Computed values

According to r²SCAN, Ti5Ta3Al2B8C2 (space group P63/mmc) has a bulk modulus of 221 GPa.